Simulation summary

According to r²SCAN, NbMoN (P3m1) has a mean atomic volume of 13.0 Å³ per atom. According to MACE-MPA-0 (machine-learned potential), the (101) surface of La3Cu2 intermetallic (I4/mmm, #139) (7.1 Å thin film) has a specific surface energy of 0.82 J m-2. According to r²SCAN, a bromine-for-oxygen substitution in Cs4RuO4 (cesium ruthenium oxide) (I4/m, #87) (on 1 of 16 sublattice sites) (remark: not the ground state; doubtful: the moment doesn't fit the electron count, so bands are partly filled on this k-mesh) has a net spin magnetisation per cell of 7.789 Bohr magnetons and a maximum local spin moment of 1.253 Bohr magnetons. According to HSE06, a neutral titanium vacancy in Ti3In intermetallic (Pm-3n, #223) (In-rich case, periodic cell with 32 atoms) (remark: doubtful: it includes the strain energy of another functional's geometry) has a defect formation energy of 1.80 eV. According to HSE06, the (100) surface of KNa2CrO4 (I-42m) (11.5 Å film) has a maximum local spin moment of 0.840 Bohr magnetons. According to PBEsol, a neutral selenium vacancy in a sheet of BSe (B-rich case, periodic cell with 36 atoms) has a defect formation energy of 3.79 eV. According to HSE06, Sr2Pd4Zn3Al intermetallic (P-4m2, #115) has a mean density of states in a window of roughly ±0.4 eV centred on EF of 0.303 states/eV per atom. According to PBEsol, a phosphorus-for-silicon substitution in a sheet of SiC (4.17% P substitution) has an E_vac − E_CBM of 2.94 eV. According to HSE06, a tungsten-for-molybdenum substitution (next to 2 N) in Mo3Ta3CN3 (P4mm, #99) (on 1 of 12 sublattice sites) has a substitutional energy of 0.30 eV. According to r²SCAN, a cadmium-for-zinc substitution in Mg5AgZn2 intermetallic (I4/mcm, #140) (12.5% Cd substitution) (remark: doubtful: the k-mesh, or the interpolation on it, may be too coarse) has a cell parameter a of 7.074 Å and a unit cell dimension c of 12.56 Å. At the HSE06 level, a neutral vanadium vacancy in SrAlVO5 (strontium aluminum vanadium oxide) (C2/c, #15) (relative to the pure elements, supercell of 32 atoms) shows a defect formation energy of 12.79 eV. At the r2SCAN+D3(BJ)-ATM level, a bromine-for-selenium substitution (site 3 of 4) in In8Te3Se4S (P3m1, #156) (on 1 of 12 sublattice sites) (remark: doubtful: it includes the strain energy of another functional's geometry) shows a substitutional energy of 0.78 eV. According to r²SCAN, a neutral Zn vacancy in VRu2Zn (Fm-3m) (32-atom cell) has a mean density of states in a window of roughly ±0.4 eV centred on EF of 0.887 states/eV per atom. At the r²SCAN level, Cr8Ru intermetallic (I4/mmm, #139) shows a cell parameter a of 8.570 Å and a unit cell dimension c of 2.852 Å. At the HSE06 level, MgPb6S7 (magnesium lead sulfide) (P-1, #2) shows a computed largest gap near EF of 1.258 eV and a computed ε(lowest unoccupied) − ε(highest occupied) of 1.258 eV. According to OFR2, a silver substitutional (14-fold site) in β-W (6.25% Ag substitution) has a mean density of states in a window of roughly ±0.4 eV centred on EF of 0.519 states/eV per atom.